DFT results

formula, case, method, remark, Arrhenius activation energy of molecular desorption (250 °C) [eV], log10 of the rate constant of molecular desorption in s⁻¹ (150 °C), log10 of the rate constant of molecular desorption in s⁻¹ (250 °C)
amorphous SiO₂ with 4.1×10¹⁴ OH/cm², "NH3 adsorbed on a full inhibitor layer of bis(dimethylamino)dimethylsilane (bound by SiMe2(NMe2)2 + H* → SiC4H12N* + C2H7N; 2.1 per nm²), surface cell area 1.45 nm²", transition-state theory on optB88-vdW//r2SCAN+rVV10, r2SCAN+rVV10 missed its lab check on layers' densities and losses; one patch of a glass that a learned potential made; the slab has a lower form, 0.26, 12.3, 12.9